Simulation summary

Formula; Space group; Functional; Ga-site bond length averaged over the 4 nearest neighbours [Å]
ordered GaP0.5As0.5; Cm; DFT (r2SCAN); 2.406
Ga4Te2SeS; Pm; DFT-PBE; 2.550
Sc3GaAl2N6; Cm; DFT (r2SCAN); 2.011
GaAl3N4; Cm; DFT-PBEsol; 1.940
Mg3Ga2N4; C2/c; DFT-PBE; 1.993
Lu4GaNbO10; Cc; DFT-PBE; 1.881
In3GaN4; Pc; DFT (r2SCAN); 1.983
ordered In0.4Ga0.6As0.4Sb0.6; Cm; DFT-PBEsol; 2.569